Ni$_{2}$LiNaO$_{4}$ (No. 10) / PBE / density of electronic states g(E) within roughly 0.2 eV on either side of the Fermi level 0.429 states/eV per atom / spin polarisation of the electronic states near the Fermi level 94.22 % / largest local spin magnetic moment μ$_{spin}$ 1.185 μB
Ga$_{6}$VNb (No. 12), +6.75% shear deformation between [100] and [010] / revPBE / density of electronic states g(E) within roughly 0.2 eV on either side of the Fermi level 0.202 states/eV per atom
HfWSe2Te2, sheet / WC / density of electronic states g(E) within roughly 0.2 eV on either side of the Fermi level 0.568 states/eV per atom
TiHfB$_{2}$ (No. 11) / PBEsol / density of electronic states g(E) within roughly 0.2 eV on either side of the Fermi level 0.513 states/eV per atom
AlMo$_{3}$ (No. 225), keeping the Cu$_{3}$Al lattice / PBEsol / density of electronic states g(E) within roughly 0.2 eV on either side of the Fermi level 0.590 states/eV per atom / Fermi-surface average of v$_{F}$ 5.542 10⁵ m/s / ħω_p (directional average) 7.329 eV / ρ$_{0λ}$ averaged over transport directions 6.317 10⁻¹⁶ Ω m²
PdBaO$_{2}$ (No. 123) / PBEsol (remark: doubtful) / density of electronic states g(E) within roughly 0.2 eV on either side of the Fermi level 0.522 states/eV per atom
SnZr2CGe2 (I-4m2) / PBEsol (remark: doubtful) / density of electronic states g(E) within roughly 0.2 eV on either side of the Fermi level 0.428 states/eV per atom
GeMo$_{3}$C$_{3}$Sn (No. 156) / r2SCAN / density of electronic states g(E) within roughly 0.2 eV on either side of the Fermi level 0.495 states/eV per atom
Co$_{2}$CaSrO$_{4}$ (No. 139) / PBE / density of electronic states g(E) within roughly 0.2 eV on either side of the Fermi level 0.676 states/eV per atom / spin polarisation of the electronic states near the Fermi level -74.76 % / largest local spin magnetic moment μ$_{spin}$ 1.769 μB
NiAl2 (P-3m1) / PBEsol / density of electronic states g(E) within roughly 0.2 eV on either side of the Fermi level 0.385 states/eV per atom / Fermi-surface average of v$_{F}$ 6.346 10⁵ m/s
Mn2P (P-62m), no spin / PBEsol / density of electronic states g(E) within roughly 0.2 eV on either side of the Fermi level 1.120 states/eV per atom
In$_{2}$Au$_{3}$ (No. 164) / r2SCAN / density of electronic states g(E) within roughly 0.2 eV on either side of the Fermi level 0.268 states/eV per atom
Ta$_{3}$WSi$_{4}$ (No. 25) / LAK / density of electronic states g(E) within roughly 0.2 eV on either side of the Fermi level 0.409 states/eV per atom
Ge2ZrNbO6 (P4/mmm) / PBEsol / density of electronic states g(E) within roughly 0.2 eV on either side of the Fermi level 0.359 states/eV per atom
Zr2HfCN2 (P3m1) / PBE / density of electronic states g(E) within roughly 0.2 eV on either side of the Fermi level 0.284 states/eV per atom
A15 Ta$_{3}$Si / r2SCAN / density of electronic states g(E) within roughly 0.2 eV on either side of the Fermi level 1.011 states/eV per atom
PbAlLa (No. 109) / rev-vdW-DF2 / density of electronic states g(E) within roughly 0.2 eV on either side of the Fermi level 0.410 states/eV per atom
alpha-WB (No. 141), -1% uniaxial deformation along [110] / r2SCAN (remark: doubtful: the average over energy may be far from the value at the Fermi level itself, and can even change the other way) / density of electronic states g(E) within roughly 0.2 eV on either side of the Fermi level 0.285 states/eV per atom
AlMoB MAB phase (No. 63), 5 GPa / rev-vdW-DF2 / density of electronic states g(E) within roughly 0.2 eV on either side of the Fermi level 0.230 states/eV per atom
body-centered cubic Mo, 10 GPa / PBE+rVV10L / density of electronic states g(E) within roughly 0.2 eV on either side of the Fermi level 0.616 states/eV per atom / Fermi-surface average of v$_{F}$ 8.148 10⁵ m/s
Nb$_{3}$TaC$_{2}$N$_{2}$ (No. 139), (001) biaxial strain, ε = -1.5% / PBE / density of electronic states g(E) within roughly 0.2 eV on either side of the Fermi level 0.399 states/eV per atom
Heusler SnCo$_{2}$V / LDA / density of electronic states g(E) within roughly 0.2 eV on either side of the Fermi level 1.362 states/eV per atom / Fermi-surface average of v$_{F}$ 1.442 10⁵ m/s / spin polarisation of the electronic states near the Fermi level 20.76 % / largest local spin magnetic moment μ$_{spin}$ 0.891 μB
orthorhombic RuB$_{2}$, +2% uniaxial deformation along [001] / r2SCAN / density of electronic states g(E) within roughly 0.2 eV on either side of the Fermi level 0.197 states/eV per atom / strain energy per atom 7.186 meV atom⁻¹ / σ (uniaxial, tension positive) 12.50 GPa
TaScB$_{4}$ (No. 47), (001) biaxial strain, ε = -1% / PBE / density of electronic states g(E) within roughly 0.2 eV on either side of the Fermi level 0.114 states/eV per atom / strain energy per atom 3.836 meV atom⁻¹ / average in-plane stress (tensile positive) -6.489 GPa